Calculated properties

ωB97M-V//r2SCAN+rVV10 gives the reaction SiH4(g) → SiH3* + H* (dissociative adsorption; SiH3 goes to the P atom and H to the Ga atom) at the two atoms of one dimer (bare Ga and bare P) on GaP (001) (clean, 2x4 mixed-dimer reconstruction) (2.36 nm² surface cell) (remark: r2SCAN+rVV10 missed its lab check on barriers) an activation energy from the adsorbed state of 0.81 eV, an E$_{TS}$ − E(separated reactants) of 0.56 eV, a reverse activation barrier E$_{a}$(rev) of 1.46 eV and an energetic span of the reaction path (largest rise from any state to a later one) of 0.81 eV.
optB88-vdW//r2SCAN+rVV10 gives the reaction Mo(C6H6)2 → C12H11Mo* + H* (by C-H scission) at a full inhibitor layer of acetic acid (bound by AcOH → C2H3O2* + ½ H2; 7.4 per nm²) on clean tungsten (110) surface (1.48 nm² supercell) (remark: not checked against measurements; from a constrained structure, not a true saddle; the inhibitors move aside, over an unknown barrier) an activation barrier from the adsorbed state of 7.12 eV.
ωB97M-V//r2SCAN+rVV10 gives the reaction O-SiMe3* + HfCl4 → O-HfCl3* + SiMe3Cl (inhibitor's displacement; following O-H* + SiMe3(NMe2) → O-SiMe3* + HNMe2; the grafted Si is bonded to one O of the surface) on α-cristobalite SiO2(101) with 4.9 single silanols per nm² (1.63 nm² cell) (remark: not checked against measurements) an activation energy from the adsorbed state of 1.87 eV, an E$_{TS}$ − E(separated reactants) of 0.70 eV, a reverse reaction barrier relative to the adsorbed product state of 1.48 eV and an E$_{a}$,overall incl. desorption (largest energy increase from any state to a later one) of 1.87 eV.
PBE0-D3(BJ) on r2SCAN+rVV10 geometries predicts that the reaction Si-H + H2O → Si-OH + H2 of one molecule with one Si-H bond in a-Si:H with 10 at.% H (H$_{12}$Si$_{108}$ model) (at one 1.5 Å bond picked for a low transition state, with the attacked Si bonded to H at 1.50, Si at 2.30, Si at 2.32 and Si at 2.32 Å, and the leaving H to 1 Si) (remark: barely checked against measurements; a learned potential made the glass; probably about 0.2 eV too low, to judge by coupled cluster on molecules) has an E$_{act}$ with respect to the molecule's most favorable state next to the bond of 1.69 eV.
HSE06-D3(BJ)//r2SCAN+rVV10 with a ωB97M-V cluster correction predicts that the etch step (*Si)(*SiH)2SiH + HCl(g) → (*Si)(*SiH)SiHCl + *SiH2 (HCl breaking the Si-Si chain bond) on Si(110):H (1 H per top Si) (1.25 nm² surface cell) (remark: r2SCAN+rVV10 missed its lab check on barriers) has an activation energy from the adsorbed state of 1.99 eV, an energy of the transition state with respect to the infinitely separated reactants of 1.85 eV, a backward barrier of 1.85 eV and an overall E$_{a}$ (max. rise from any state to a later state) of 1.99 eV.
r2SCAN+rVV10 predicts that the reaction SiMe3(OMe) → C4H11OSi* + H* (by C-H scission, with the H going to the surface's N; SiMe3(OMe) = methoxytrimethylsilane) on bare TiN(100) surface (1.16 nm² supercell) (remark: this method missed its lab check on barriers) has an activation barrier from the adsorbed state of 1.03 eV and an energy of the transition state with respect to the separated reactants of 0.00 eV.
ωB97M-V//r2SCAN+rVV10 predicts that the etch step *HfCl + HCl(g) → *HfCl-Cl + H (on 1 O) (HCl splitting its H-Cl bond; once the site has reacted with 1 HCl) on HfO$_{2}$(001) (monoclinic phase, bare surface) (1.06 nm² surface cell) (remark: not checked against measurements; the surface is metastable, as it has a lower form) has an activation energy from the adsorbed state of 0.13 eV, an E$_{TS}$ − E$_{separated}$ reactants of -0.17 eV, a barrier height for the reverse reaction of 1.00 eV and an effective barrier, defined as the largest rise from any state to a later state of 0.13 eV.
ωB97M-V//r2SCAN+rVV10 gives the reaction O-H* + Ru(dmbd)(CO)3 → O-Ru(CO)3(dmbd·H)* (Ru(dmbd)(CO)3 = tricarbonyl(2,3-dimethylbutadiene)ruthenium) on amorphous Ta$_{2}$O$_{5}$ with 4.7 OH/nm² (1.27 nm² supercell) (remark: r2SCAN+rVV10 missed its lab check on barriers; a lower path may exist; one patch of a glass that a learned potential made; the slab has a lower form) an activation barrier from the adsorbed state of 0.94 eV and an energy of the transition state with respect to the separated reactants of -0.25 eV.
HSE06-D3(BJ)//r2SCAN+rVV10 predicts that the etch step (*N)2(*NH)Si(OH) + HF(g) → (*N)2SiF(OH)···*NH2 (HF adding across the Si-N back bond (to *NH)) on β-Si$_{3}$N$_{4}$(0001) with a mixed termination of 6.0 OH nm⁻² and 6.0 NH nm⁻² (1.50 nm² surface cell) (remark: r2SCAN+rVV10 missed its lab check on barriers; the surface is metastable, as it has a lower form) has an activation energy from the adsorbed state of 1.22 eV, an energy of the transition state with respect to the infinitely separated reactants of 0.69 eV and an activation energy E$_{a}$ of the reverse reaction from an intermediate of 0.18 eV.
RPBE//r2SCAN+rVV10 predicts that the reaction Ga(CH3)3(g) → Ga(CH3)2* + CH3* (dissociative adsorption; Ga(CH3)2 goes to the P atom and CH3 to the In atom) at two bonded surface atoms (bare In and bare P) on clean (110) InP (1.47 nm² supercell) (remark: r2SCAN+rVV10 missed its lab check on barriers) has an activation energy from the adsorbed state of 0.27 eV, a barrier height measured from the separated reactants of 0.28 eV and a reverse activation barrier E$_{a}$,r of 0.54 eV.
rev-vdW-DF2//r2SCAN+rVV10 gives the reaction SiCl4 → SiCl3* + Cl* on adsorbate-free Si$_{0.5}$Ge$_{0.5}$(100) with p(2×2) dimer buckling (1.22 nm² supercell) (remark: r2SCAN+rVV10 missed its lab check on barriers; a lower path may exist; one random arrangement of the alloy; the saddle covers only part of the step) an activation barrier from the adsorbed state of 0.41 eV and an energy of the transition state with respect to the separated reactants of -0.01 eV.
RPBE//r2SCAN+rVV10 gives the reaction Ru(chd)(CO)3 → Ru(chd)(CO)2* + CO* (Ru(chd)(CO)3 = tricarbonyl(1,3-cyclohexadiene)ruthenium) on bare Ru(0001) (1.01 nm² cell) (remark: r2SCAN+rVV10 missed its lab check on barriers) an activation barrier from the adsorbed state of 0.10 eV and an energy of the transition state with respect to the separated reactants of -0.93 eV.